Calculations on AuCs2I (R-3m, no. 166) with vdW-DF2 yield a volume per atom of 56.6 Å³/atom.
With r2SCAN+SOC, we obtain for AlMo4TiC2 (P-6m2, no. 187) a DOS near EF (about ±0.2 eV) of 0.542 states/eV per atom.
With r2SCAN, we obtain for Cd8S6SeTe (R3m) (-1% uniaxial strain along [0001]) a lattice parameter a of 4.249 Å, a lattice constant c of 82.31 Å, a D_calc of 5.026 g/cm³, an avg. NN distance rNN of 2.567 Å, a distance from selenium to the closest atom in its first coordination shell of 2.625 Å and a longest Se–neighbour distance in the first coordination sphere of 2.626 Å.
With r2SCAN, we obtain for HfBa2S4 (I4/mmm, no. 139) (biaxial ε∥ = -2.25%, (001) plane) a lowest zone-centre optic mode frequency (negative when imaginary) of 62.70 cm-1.
Calculations on PdPtRhY (Pmmm, no. 47) (constrained to the ScRhPtPd lattice) with r2SCAN yield a DOS near EF (about ±0.2 eV) of 0.911 states/eV per atom, an average band velocity magnitude at EF of 3.857 10⁵ m/s, an intraband plasma frequency ωp (isotropic average) of 5.431 eV and a ⟨ρλ⟩ (orientational average) of 7.707 10⁻¹⁶ Ω m².
With WC, we obtain for Cr2La2O3S2 (I4/mmm, no. 139) (remark: not the ground state) a net spin moment of 0.86 μB/atom.
With MACE-MPA-0 (machine-learned potential), we obtain for Zn2GeTe4 (I-42m, no. 121) (remark: without LO-TO splitting) a maximum zone-center phonon frequency (no LO-TO splitting) of 207 cm-1.
Calculations on ordered Sr0.5Ca0.5F (R-3m, no. 166) with LDA (remark: without LO-TO splitting) yield a maximum zone-center phonon frequency (no LO-TO splitting) of 336 cm-1.
With r2SCAN, we obtain for Co3KCs2Se6 (C2/m, no. 12) (+2.4% biaxial (100) strain at constant perpendicular cell length) (remark: without LO-TO splitting) a maximum zone-center phonon frequency (no LO-TO splitting) of 260 cm-1.
With r2SCAN, we obtain for In3Co2Nb3 (P-62m, no. 189) a lowest zone-centre optic mode frequency (negative when imaginary) of 93.69 cm-1.
With r2SCAN, we obtain for MoSTe (C2/m, no. 12) a calculated Eg of 0.00 eV.
Calculations on Ta3Cu2 (I4/mmm) with HSE06 yield a DOS near EF (about ±0.2 eV) of 0.440 states/eV per atom.